Computed values

HSE06 run on Sr2SiF8 [C2/m, monoclinic], (001) face, 13.1-Å-thick slab finished: ionization potential = 7.7 eV
PBEsol run on CsHSe [R3m, rhombohedral], neutral native H interstitial (H_i), 36 atoms/cell finished: net spin moment of the cell = 1 μB